The reaction O-H* + Ru(dmbd)(CO)3 → O-Ru(CO)3(dmbd·H)* (Ru(dmbd)(CO)3 = tricarbonyl(2,3-dimethylbutadiene)ruthenium) at a full inhibitor layer of bis(dimethylamino)dimethylsilane (bound by SiMe2(NMe2)2 + H* → SiC4H12N* + C2H7N; 2.1 per nm²), less one molecule per cell, on amorphous SiO2 surface bearing 4.1 OH groups per nm² (cell footprint 1.45 nm², gas pressure set to 10 Pa) was studied in transition-state theory on HSE06-D3(BJ)//r2SCAN+rVV10 (remark: not checked against measurements; one patch of a glass that a learned potential made; the reference layer relaxed to a lower form; the slab has a lower form; with estimated vibrations), where its common logarithm of the forward reaction rate coefficient (per second, from the adsorbed state) at 250 °C equals -9.6.

Within DD-RSH-CAM, cobalt incorporated on the gallium sublattice in zinc-blende GaP [F-43m, #216] is found to have a nearest-neighbor Co-P distance (charge state 0) of 2.36 angstrom, a displacement of Co from the lattice site in charge state 0 of 0.02 angstrom, a nearest-neighbor Co-P distance (charge state -1) of 2.36 angstrom and a displacement of Co from the lattice site in charge state -1 of 0.03 angstrom.

Within r2SCAN+rVV10, SiH3(NiPr2) adsorbed on unsupported graphene (associative (non-dissociative) adsorption at 0.77 nm⁻²) (remark: not checked against measurements) is found to have an E_ads (negative for stable adsorption) of -0.54 eV.

cubic Laves phase Be2Cu (orientation-averaged, single crystal, diffuse surface scattering (p = 0)) was studied in PBEsol + a Boltzmann size-effect model (remark: not checked against measurements; its bulk resistivity comes from a calculation that missed its lab check), where its ρ(295 K) of a square wire, w = h = 5 nm equals 30.4 μΩ cm, its ρ(295 K) of a square wire, w = h = 10 nm equals 17.9 μΩ cm, its ρ(295 K) of a square wire, w = h = 20 nm equals 11.4 μΩ cm and its ρ(295 K) of a square wire, w = h = 50 nm equals 7.48 μΩ cm.